DFT results

Within DFT-PBEsol, CoSiN2 [P63/mmc] is found to have a ΔH_f of 0.1 eV per atom.
LaCoIrGe2 [I-4m2] was studied in DFT-r2SCAN, where its ΔH_f equals -0.7 eV per atom.
Sb5AlN3P3 [P3m1] was studied in DFT (LDA) (remark: doubtful: it includes the strain energy of another functional's geometry), where its ΔH_f equals 0.2 eV per atom.
Within DFT-HSE06, TaMoSi [Cmcm] (remark: doubtful: it includes the strain energy of another functional's geometry) is found to have a ΔH_f of -0.4 eV per atom.
Within DFT-HSE06, CdHgZn2Te4 [P-4m2] is found to have a ΔH_f of -0.5 eV per atom.
SbCoF6 [R-3] was studied in DFT-r2SCAN, where its ΔH_f equals -2.2 eV per atom.
Within DFT-PBEsol, NbRhCu4 [F-43m] is found to have a ΔH_f of -0.1 eV per atom.
Within DFT-HSE06, NiRhAl3 [Cmcm] is found to have a ΔH_f of -0.8 eV per atom.